Simulation summary

[r2SCAN+U] CoZnGe₂O₆ (P1̄, No. 2): NN Ge–O separation = 1.72 Å, NN Zn–O separation = 1.98 Å, NN Co–O separation = 2.07 Å